{"formula": "Fe2O5Sr3", "sg": "Immm", "case": "calculated at 300 K", "xc": "r²SCAN+U", "lattice thermal conductivity [W/(m K)]": 5.5, "isotopically pure lattice thermal conductivity [W/(m K)]": 5.5, "lattice thermal conductivity in 100 nm grains [W/(m K)]": 3.9, "lattice thermal diffusivity [mm²/s]": 2.2, "isochoric heat capacity [MJ/(m³ K)]": 2.45, "heat capacity weighted anharmonic linewidth percent of frequency": 3.0}